{"compound": "monoclinic BiH4I4N", "space_group": "C2", "method": "HSE06+D3", "cell volume per atom [Å³/atom]": 24}
{"compound": "AuCu3-type ThSn3", "space_group": "Pm-3m", "method": "r2SCAN+rVV10, for the best-conducting or the mean polarisation", "lowest plasmon excitation energy (polarization-averaged or polarized along the best-conducting direction) [eV]": 14.79}
{"compound": "CSc2Sn MAX phase", "method": "r2SCAN, from the optical spectrum", "plasma frequency of the Drude term [eV]": 4.69}
{"compound": "Ca2SiC2", "space_group": "Ibam", "method": "HSE06", "calculated minimum direct band gap [eV]": 1.11}
{"compound": "cubic InNZr3", "space_group": "Pm-3m", "method": "r²SCAN", "cell volume per atom [Å³/atom]": 18}
{"compound": "rhombohedral AsBe2Sc3Si2", "space_group": "R-3m", "method": "r²SCAN", "ρph(300 K) along the best-conducting direction (r2SCAN) [micro-ohm cm]": 14.58, "maximum-to-minimum directional resistivity ratio from the r²SCAN functional": 2.53, "r2SCAN electron-phonon resistivity at 77 K in the Ziman approximation [micro-ohm cm]": 1.49, "phonon-limited temperature coefficient of resistivity α (300 K) [% per K]": 0.42, "Drude momentum relaxation time at T = 300 K calculated with r²SCAN [fs]": 19.0, "plasma energy ħω_p (r2SCAN) [eV]": 3.76}
{"compound": "hexagonal CsHg4Na", "space_group": "P6/mmm", "method": "PBEsol", "phonon-limited electrical resistivity at 300 K in the lowest-resistivity direction [micro-ohm cm]": 43.02, "electrical resistivity anisotropy ratio (max/min)": 3.34, "phonon contribution to the electrical resistivity at 77 K (Ziman formula) [micro-ohm cm]": 13.97, "phonon-limited temperature coefficient of resistivity α (300 K) [% per K]": 0.33, "Drude relaxation time at 300 K [fs]": 6.3, "plasma frequency (PBEsol) [eV]": 3.73}
{"compound": "tetragonal CaCdMg", "space_group": "P4/nmm", "system": "wavelength: 800, thickness: 10", "method": "PBEsol, for the best-conducting or the mean polarisation", "lowest plasmon excitation energy (polarization-averaged or polarized along the best-conducting direction) [eV]": 8.47}
{"compound": "cubic CSc3Sn", "space_group": "Pm-3m", "method": "r²SCAN", "average interband ε2 from 800 to 2500 nm": 6.9, "average C_abs/V of a small sphere in water (λ = 700–1350 nm) [μm² per μm³]": 3.1, "average C_abs/V of a small sphere in water (λ = 400–700 nm) [μm² per μm³]": 11.7}
{"compound": "HfGeTe2Se", "space_group": "P21/m", "system": "gap: G0W0, wavelength: 1064, thickness: 500", "method": "an independent-particle absorption spectrum (r2SCAN+rVV10, shifted to G0W0's gap)", "calculated optical absorption edge minus bandgap [eV]": 0.31, "difference in optical absorption threshold between polarizations [eV]": 0.25, "α(1064 nm) [per μm]": 2.84, "photovoltaic efficiency limit for an absorber thickness of 500 nm [%]": 17.3, "refractive index n (λ = 1064 nm)": 3.73, "refractive-index anisotropy at 1064 nm": 0.797}
{"compound": "orthorhombic ISSc", "space_group": "Pmmn", "method": "r2SCAN+rVV10, averaged at 300 K", "average hole effective mass [m₀]": 0.49}
{"compound": "tetragonal Ba5K4O28W7", "space_group": "P-4", "method": "r²SCAN", "cell volume per atom [Å³/atom]": 18}
{"compound": "γ-copper iodide", "observed": "hole mass = 1.4 m_e (γ)", "method": "r2SCAN+rVV10", "largest principal effective mass of holes [m₀]": 0.79, "splitting between the top two valence bands at the VBM [eV]": 0.00, "minimum CB to CB+1 separation ΔE_min around the CBM [eV]": 3.34, "minimum VB1–VB2 splitting over states near the VBM [eV]": 0.00, "average effective mass of the heavier carrier [m₀]": 0.79}
{"compound": "hexagonal KRbSe2", "space_group": "P-62m", "method": "r2SCAN+rVV10", "calculated Kane parameter Ep for the transition across the lowest direct bandgap [eV]": 0.12}
{"compound": "trigonal B2N2Zn", "space_group": "P-3m1", "system": "wavelength: 633, thickness: 10", "method": "PBEsol, from the optical spectrum", "plasma frequency of the Drude term [eV]": 3.94}
{"compound": "orthorhombic BrS4ThY", "space_group": "Pmm2", "method": "r2SCAN, averaged at 300 K", "average hole effective mass [m₀]": 1.90}